First-principles data

LaBeB in P63/mmc by DFT-r2SCAN => magnetic moment 0.00 μB/atom
NaV4O8 in P21/c by r2SCAN+U (remark: the magnetic order is undecided) => magnetic moment 0.38 μB/atom
ordered In₀.₇₅Ga₀.₂₅Br in Pm by r2SCAN+rVV10 => magnetic moment 0.00 μB/atom
Ca₃Si₂P₄ in P2₁/c by DFT-r2SCAN => magnetic moment 0.00 μB/atom
SrCu₂P₄ in I4/mmm by HSEsol => magnetic moment 0.00 μB/atom
CuV₂O₄ in Fd3̄m by DFT-r2SCAN => magnetic moment 0.43 μB/atom
Mn2Co4BeZn in P4/mmm by DFT-r2SCAN => magnetic moment 1.29 μB/atom
TiTa2S6 in P-31m by r2SCAN+rVV10 => magnetic moment 0.00 μB/atom
TlAsTeO6 in P-31c by DFT-r2SCAN => magnetic moment 0.00 μB/atom
LiVH2 in C2/m by DFT-r2SCAN => magnetic moment 0.00 μB/atom
Lu2Ag2OSe3 in P21 by r2SCAN+D4 => magnetic moment 0.00 μB/atom
Sc₃GaGe in Cmmm by DFT-r2SCAN => magnetic moment 0.00 μB/atom